DFT results

r²SCAN gives interstitial H at the ScSi(010)/Si(001) interface (1.69×10¹⁴ cm⁻²) (remark: the Fermi level reaches a band edge; an idealized interface; this method failed its lab check) an n-type SBH of -0.04 eV and a φ_B,p of 0.82 eV.
r2SCAN+rVV10 with HSE06 band edges gives a lanthanum(001) coating on yttrium oxyfluoride (0001) (rhombohedral oxyfluoride type) a Schottky barrier to the conduction band of 1.46 eV.
r2SCAN+rVV10 with HSE06 band edges predicts that P63/mmc Ta3AlC2(0001) on Pbcn CaNb2O6(010) (remark: this method failed a lab check: a barrier's change between two metals on one substrate) has a Schottky barrier to the conduction band of 1.04 eV and a Schottky barrier to the valence band of 4.24 eV.
r2SCAN+rVV10 with HSE06 band edges predicts that a CuAu(101) coating on aluminum nitride (10−10) (wurtzite type) has a Schottky barrier to the conduction band of 3.31 eV.
r2SCAN with HSE06 band edges predicts that a tungsten carbide/β-Ga2O3(010) stack (remark: this method failed its lab check) has a Schottky barrier to the conduction band of 0.35 eV and a Schottky barrier to the valence band of 3.83 eV.
r2SCAN with HSE06 band edges predicts that a hafnium trialuminide/germanium(110) stack (remark: this method failed its lab check) has a Schottky barrier to the conduction band of 0.43 eV and a Schottky barrier to the valence band of 0.22 eV.
r2SCAN+rVV10 with HSE06 band edges predicts that LaMg(110) on indium monoselenide (0001) [P6_3/mmc] (remark: this method failed a lab check: a barrier's change between two metals on one substrate) has a Schottky barrier to the conduction band of 0.59 eV and a Schottky barrier to the valence band of 0.53 eV.
r2SCAN+rVV10 with HSE06 band edges predicts that P42/mnm IrO2(110) on Amm2 BaTiO3(100) (remark: this method failed a lab check: a barrier's change between two metals on one substrate) has a Schottky barrier to the conduction band of 1.40 eV and a Schottky barrier to the valence band of 2.11 eV.
r2SCAN+rVV10 with HSE06 band edges gives Ru(0001) on HfO2(001) (baddeleyite structure) a Schottky barrier to the conduction band of 1.95 eV.
r2SCAN with HSE06 band edges predicts that a zirconium disilicide/silicon(001) stack, with segregated Pd (remark: this method failed its lab check) has a Schottky barrier to the conduction band of 0.34 eV and a Schottky barrier to the valence band of 0.77 eV.
r2SCAN+rVV10 with HSE06 band edges gives a gold(001) coating on titanium dioxide (110) (brookite structure) a Schottky barrier to the conduction band of 0.51 eV. Experimentally, Au on TiO2 has a Schottky barrier for electrons of 1 eV (film, approximate, air pressure lowered to 40 mbar, current-voltage).
r2SCAN+rVV10 with HSE06 band edges gives P63/mcm Zr5Al3C(10-11) on F-43m SiC(110) (remark: this method failed a lab check: a barrier's change between two metals on one substrate) a Schottky barrier to the conduction band of 0.53 eV and a Schottky barrier to the valence band of 1.70 eV.
r2SCAN with hybrid band edges predicts that amorphous Sc0.7Ga0.3O1.5 on 4H-SiC (remark: a learned potential made the glass; this method failed a lab check: barrier for electrons) has a conduction band offset (Sc0.7Ga0.3O1.5 minus 4H-SiC) of 0.462 eV.
r2SCAN+rVV10 with HSE06 band edges predicts that Pnnm CuSe2(010) on Cm ScAl3N4(010) [wurtzite (11-20)] (remark: this method failed a lab check: a barrier's change between two metals on one substrate) has a Schottky barrier to the conduction band of 3.08 eV and a Schottky barrier to the valence band of 1.96 eV.
r2SCAN+rVV10 with HSE06 band edges gives a palladium(111) coating on sodium fluoride (001) (rock salt type) a Schottky barrier to the conduction band of 4.58 eV.
r2SCAN with HSE06 band edges predicts that a NbNi3/6H-SiC(0001) stack (remark: this method failed its lab check) has a Schottky barrier to the conduction band of 1.28 eV and a Schottky barrier to the valence band of 1.63 eV.